DFT results

We ran Boltzmann equation in r2SCAN on BaCu2O4 [I41/a] (temperature: 300) and found that its mean lattice thermal conductivity at 300 K by the Boltzmann equation in r2SCAN is 7.54 W/(m K), its lattice thermal conductivity in its worst direction at 300 K by the Boltzmann equation in r2SCAN is 6.78 W/(m K), its ratio of the best direction's lattice thermal conductivity to the worst's at 300 K by the Boltzmann equation in r2SCAN is 1.17, its mean width of the phonons, as a share of their frequency, at 300 K by the Boltzmann equation in r2SCAN is 1.71 % and its share of the lattice thermal conductivity that is tunnelling between modes at 300 K by the Boltzmann equation in r2SCAN is 4.19 %.
When VRhGe [F-43m] (temperature: 300, grain: 20) is calculated with Boltzmann equation in r2SCAN+rVV10, the mean lattice thermal conductivity at 300 K by the Boltzmann equation in r2SCAN is 29.79 W/(m K), the lattice thermal conductivity in its worst direction at 300 K by the Boltzmann equation in r2SCAN is 29.79 W/(m K), the ratio of the best direction's lattice thermal conductivity to the worst's at 300 K by the Boltzmann equation in r2SCAN is 1.00, the mean width of the phonons, as a share of their frequency, at 300 K by the Boltzmann equation in r2SCAN is 0.31 %, the share of the lattice thermal conductivity that is tunnelling between modes at 300 K by the Boltzmann equation in r2SCAN is 0.66 % and the mean lattice thermal conductivity in r2SCAN with dispersion forces at 300 K in grains of 20 nm is 6.96 W/(m K).
We ran Boltzmann equation in r2SCAN on LiZnGaGeP2S2 [P-421m] (temperature: 300) and found that its mean lattice thermal conductivity at 300 K by the Boltzmann equation in r2SCAN is 15.68 W/(m K), its lattice thermal conductivity in r2SCAN at 300 K in the worst direction is 5.97 W/(m K), its ratio of the lattice thermal conductivity in r2SCAN at 300 K in the best direction to that in the worst is 3.4, its mean width of the phonons, as a share of their frequency, in r2SCAN at 300 K is 0.8 % and its share of the lattice thermal conductivity that is tunnelling between modes at 300 K by the Boltzmann equation in r2SCAN is 1.07 %.
When SnMo2O8 [P21/c] (temperature: 300) is calculated with Boltzmann equation in r2SCAN+rVV10, the mean lattice thermal conductivity at 300 K by the Boltzmann equation in r2SCAN is 5.81 W/(m K), the lattice thermal conductivity in r2SCAN with dispersion forces at 300 K in the worst direction is 1.52 W/(m K), the ratio of the best direction's lattice thermal conductivity to the worst's at 300 K by the Boltzmann equation in r2SCAN is 5.83, the mean width of the phonons, as a share of their frequency, in r2SCAN with dispersion forces at 300 K is 1.8 % and the share of the lattice thermal conductivity that is tunnelling between modes at 300 K by the Boltzmann equation in r2SCAN is 7.00 %.
We ran Boltzmann equation in r2SCAN+rVV10 on Be6SnTe8 [P-42m] (temperature: 300) and found that its mean lattice thermal conductivity at 300 K by the Boltzmann equation in r2SCAN is 9.77 W/(m K), its lattice thermal conductivity in r2SCAN with dispersion forces at 300 K in the worst direction is 6.63 W/(m K), its ratio of the lattice thermal conductivity in r2SCAN with dispersion forces at 300 K in the best direction to that in the worst is 1.7, its mean width of the phonons, as a share of their frequency, in r2SCAN with dispersion forces at 300 K is 0.5 % and its share of the lattice thermal conductivity that is tunnelling between modes at 300 K by the Boltzmann equation in r2SCAN is 1.00 %.
We ran Boltzmann equation in r2SCAN on Lu5YN6 [C2/m] (temperature: 300, grain: 50) and found that its mean lattice thermal conductivity at 300 K by the Boltzmann equation in r2SCAN is 14.66 W/(m K), its lattice thermal conductivity in its worst direction at 300 K by the Boltzmann equation in r2SCAN is 13.56 W/(m K), its ratio of the best direction's lattice thermal conductivity to the worst's at 300 K by the Boltzmann equation in r2SCAN is 1.14, its mean width of the phonons, as a share of their frequency, at 300 K by the Boltzmann equation in r2SCAN is 1.40 % and its mean lattice thermal conductivity in r2SCAN at 300 K in grains of 50 nm is 6.8 W/(m K).
When wurtzite beryllium telluride (temperature: 300) is calculated with Boltzmann equation in r2SCAN+rVV10, the mean lattice thermal conductivity at 300 K by the Boltzmann equation in r2SCAN is 64.53 W/(m K), the lattice thermal conductivity in r2SCAN with dispersion forces at 300 K in the worst direction is 61.5 W/(m K), the ratio of the best direction's lattice thermal conductivity to the worst's at 300 K by the Boltzmann equation in r2SCAN is 1.07, the mean width of the phonons, as a share of their frequency, at 300 K by the Boltzmann equation in r2SCAN is 0.22 % and the share of the lattice thermal conductivity that is tunnelling between modes at 300 K by the Boltzmann equation in r2SCAN is 0.03 %.
When zircon-type ZrSiO4 (temperature: 300) is calculated with Boltzmann equation in r2SCAN, the mean lattice thermal conductivity at 300 K by the Boltzmann equation in r2SCAN is 21.54 W/(m K), the lattice thermal conductivity in its worst direction at 300 K by the Boltzmann equation in r2SCAN is 20.22 W/(m K), the ratio of the best direction's lattice thermal conductivity to the worst's at 300 K by the Boltzmann equation in r2SCAN is 1.20, the mean width of the phonons, as a share of their frequency, at 300 K by the Boltzmann equation in r2SCAN is 0.90 % and the share of the lattice thermal conductivity that is tunnelling between modes at 300 K by the Boltzmann equation in r2SCAN is 2.00 %. Measurements on ZrSiO4 (I41/amd) find a thermal conductivity of 5.02 W/(m K) (zircon, ceramic, 298 K).
When K7Pd6Se12I [R3m] (temperature: 300) is calculated with Boltzmann equation in r2SCAN, the mean lattice thermal conductivity at 300 K by the Boltzmann equation in r2SCAN is 0.58 W/(m K), the lattice thermal conductivity in its worst direction at 300 K by the Boltzmann equation in r2SCAN is 0.56 W/(m K), the ratio of the best direction's lattice thermal conductivity to the worst's at 300 K by the Boltzmann equation in r2SCAN is 1.05, the mean width of the phonons, as a share of their frequency, in r2SCAN at 300 K is 3.8 % and the share of the lattice thermal conductivity that is tunnelling between modes in r2SCAN at 300 K is 28 %.
We ran Boltzmann equation in r2SCAN on Y3Cu2AuTe6 [P31m] (temperature: 300) and found that its mean lattice thermal conductivity at 300 K by the Boltzmann equation in r2SCAN is 1.01 W/(m K), its lattice thermal conductivity in its worst direction at 300 K by the Boltzmann equation in r2SCAN is 0.88 W/(m K), its ratio of the best direction's lattice thermal conductivity to the worst's at 300 K by the Boltzmann equation in r2SCAN is 1.22, its mean width of the phonons, as a share of their frequency, at 300 K by the Boltzmann equation in r2SCAN is 4.20 % and its share of the lattice thermal conductivity that is tunnelling between modes at 300 K by the Boltzmann equation in r2SCAN is 16.41 %.
When MnGe2O6 [Pnnm] (temperature: 300, grain: 20) is calculated with Boltzmann equation in r2SCAN (remark: without scattering by spins), the mean lattice thermal conductivity at 300 K by the Boltzmann equation in r2SCAN is 36.16 W/(m K), the lattice thermal conductivity in its worst direction at 300 K by the Boltzmann equation in r2SCAN is 24.11 W/(m K), the ratio of the best direction's lattice thermal conductivity to the worst's at 300 K by the Boltzmann equation in r2SCAN is 2.28 and the mean lattice thermal conductivity in r2SCAN at 300 K in grains of 20 nm is 10.7 W/(m K).
When LiBTe2 [I-42d] (temperature: 300) is calculated with Boltzmann equation in r2SCAN+rVV10, the mean lattice thermal conductivity at 300 K by the Boltzmann equation in r2SCAN is 6.92 W/(m K), the lattice thermal conductivity in r2SCAN with dispersion forces at 300 K in the worst direction is 6.50 W/(m K), the ratio of the best direction's lattice thermal conductivity to the worst's at 300 K by the Boltzmann equation in r2SCAN is 1.18, the mean width of the phonons, as a share of their frequency, at 300 K by the Boltzmann equation in r2SCAN is 1.75 % and the share of the lattice thermal conductivity that is tunnelling between modes at 300 K by the Boltzmann equation in r2SCAN is 1.53 %.